{"formula": "Ti3VC2Ga2", "sg": "P3m1", "xc": "PBEsol", "remark": "without LO-TO splitting", "highest zone-center phonon [cm-1]": 678}
{"formula": "Ge2ScSbSe5", "sg": "R3m", "xc": "rVV10", "remark": "doubtful: differences from other cells or methods may come from unequal k-meshes, smearings or other settings; without LO-TO splitting", "highest zone-center phonon [cm-1]": 250}
{"formula": "HfZr3Se6Te2", "sg": "P3m1", "case": "-0.75% biaxial strain in the (0001) plane", "xc": "r2SCAN+D3(BJ)", "remark": "without LO-TO splitting", "highest zone-center phonon [cm-1]": 264}
{"formula": "CaPtP", "sg": "P63/mmc", "xc": "PET-OMAD-S (machine-learned potential)", "remark": "without LO-TO splitting", "highest zone-center phonon [cm-1]": 359}
{"formula": "Y2NiZn", "sg": "P4/mmm", "xc": "MACE-MPA-0 (machine-learned potential)", "remark": "without LO-TO splitting", "highest zone-center phonon [cm-1]": 138}
{"formula": "Co2Pt8ZnCd", "sg": "I4/mmm", "case": "at 10 GPa", "xc": "PBEsol", "remark": "without LO-TO splitting", "highest zone-center phonon [cm-1]": 272}
{"formula": "NiAs-type NbS", "case": "biaxially strained by -1.5% in the (10-10) plane", "xc": "vdW-DF3-opt1", "remark": "without LO-TO splitting", "highest zone-center phonon [cm-1]": 402}
{"formula": "β-BeO", "case": "+4.5% strain along [100], no Poisson relaxation", "xc": "r2SCAN", "remark": "without LO-TO splitting", "highest zone-center phonon [cm-1]": 969, "observed": "unstrained BeO (bromellite, P63mc): highest zone-centre phonon = 1097 cm⁻¹ (Raman)"}
{"formula": "Ba2TlTaO6", "sg": "Fm-3m", "case": "+1.6% strain along [001], no Poisson relaxation", "xc": "r2SCAN", "remark": "without LO-TO splitting", "highest zone-center phonon [cm-1]": 790}
{"formula": "HfTaCu", "sg": "P4/nmm", "xc": "HSE06", "remark": "without LO-TO splitting", "highest zone-center phonon [cm-1]": 174}
{"formula": "Mo2CoB2", "sg": "Immm", "case": "(001)-plane biaxial strain: +1%, cell clamped out of plane", "xc": "PET-OMAD-S (machine-learned potential)", "remark": "without LO-TO splitting", "highest zone-center phonon [cm-1]": 593}
{"formula": "TlAl3P4", "sg": "P3m1", "xc": "LDA", "remark": "without LO-TO splitting", "highest zone-center phonon [cm-1]": 455}